Calculated properties

Formula  Space group  System  Theory  Remark  Result  expt.
MoSTe  Pnma  Sb substituting for S, 1 in 8  BEEF-vdW  -  computed largest gap near EF 0.697 eV; computed HOMO-LUMO energy gap ΔEHL 0.000 eV  -
LiAlPb2O6 (lithium aluminum lead oxide)  R3, no. 146  neutral native O interstitial (O_i), 40-atom cell  M06-2X  -  computed largest gap near EF 4.808 eV; computed HOMO-LUMO energy gap ΔEHL 4.808 eV  -
BeTe (beryllium telluride)  P4_2/mnm, no. 136  Te-site Bi (BiTe), 1 in 16  HSE06 hybrid DFT  -  computed largest gap near EF 1.910 eV; computed HOMO-LUMO energy gap ΔEHL 0.000 eV  undoped BeTe (F-43m): band gap 2.8 eV
Cd5Zn2Se3Te4  R3m, no. 160  Se-site Sb (SbSe) (site 2 of 3), 1 in 9  HSE06 hybrid DFT  -  computed largest gap near EF 1.107 eV; computed HOMO-LUMO energy gap ΔEHL 0.000 eV  -
InAl7As8 (indium aluminum arsenide)  R3m, no. 160  -  r2SCAN meta-GGA  -  computed largest gap near EF 1.262 eV; computed HOMO-LUMO energy gap ΔEHL 1.262 eV  -
BaSrTl2I6  R3  neutral Sr-on-Tl antisite (site 2 of 2), 30-atom cell  r2SCAN meta-GGA  -  computed largest gap near EF 3.165 eV; computed HOMO-LUMO energy gap ΔEHL 0.671 eV  -
Mg2Sn2P3As  C2, no. 5  P-site Ge (GeP) (site 1 of 2), 1 in 12  DFT (PBEsol)  -  computed largest gap near EF 0.601 eV; computed HOMO-LUMO energy gap ΔEHL 0.000 eV  -
K2CuVS4 (potassium copper vanadium sulfide)  Fddd, no. 70  S-site P (P_S), 1 in 16  DFT-LDA  doubtful  computed largest gap near EF 0.790 eV  -